Calculated properties

r²SCAN gives Na2AgNbSe4 (I-42m) a basal-plane hole effective mass of 0.54 m_0 and a hole effective mass along c of 2.5 m_0.
r²SCAN shifted to the HSE06 gap predicts that Ag$_2$LaO$_4$ (No. 88) has a computed E$_{onset}$ − E$_g$ of 0.09 eV, a direct absorption edge (α = 10 μm⁻¹) of 1.76 eV, an optical absorption coefficient for vertical transitions at a wavelength of 589 nm of 16 per μm and a limiting efficiency of a 0.5-micrometre-thick solar cell based on the direct absorption spectrum of 25.9 %.